First-principles data

bare Ru(0001) vs. a-HfO$_{2}$ (6.7 OH/nm²), initial uptake of HfCl4 after the inhibitor diethyl sulfide (100 Pa; a layer with a one-molecule gap in each cell wherever it stays), precursor at 10 Pa; transition-state theory on r²SCAN+rVV10 (no better than guessing on published processes) (remark: this method missed its lab check on sticking probabilities; first steps on ideal surfaces, not a film's selectivity; one patch of a glass that a learned potential made; this approach missed its lab check on selectivity; uptake on HfO2 may be too high; uptake on Ru(0001) is rough); log10(R_Ru(0001)/R_HfO$_{2}$) for uptake at 150 °C: 0.0; log10(R_Ru(0001)/R_HfO$_{2}$) for uptake at 250 °C: 0.0; log10(R_Ru(0001)/R_HfO$_{2}$) for uptake at 350 °C: 0.0